DFT results

Task: estimate the DFT-r2SCAN result for a Zn atom (bonded to 5 O; 3.65 Å from the defect) at interstitial H (charge +1; as a hydroxyl; nearest metals Ga at 2.4 Å, Ga at 2.5 Å, Ga at 2.9 Å, Ga at 3.0 Å and Ga at 3.0 Å) in amorphous Ga-Zn oxide (Ga:Zn = 5:1) (remark: not checked against measurements; a learned potential made the glass; without the cell's charged background, about 0.2 eV higher per unit of positive charge; with the core hole its sign may differ).
Answer: initial-state Zn 1s binding-energy shift (relative to its element's mean in the defect-free film) -0.10 eV and initial-state Zn 1s binding-energy shift (relative to the same atom without the defect) 0.16 eV

Q: What does HSE06 (partly with r2SCAN force constants) + T-matrix give for interstitial Pt in β-Si3N4 in P63/m (neutral) (remark: not checked against measurements; the change in the bonds probably reaches beyond the atoms calculated; this method makes the pure crystal's conductivity far too high)?
A: The lowest resonant phonon-scattering frequency (sharp or broad, from the scattering phase shifts) is 1.8 THz.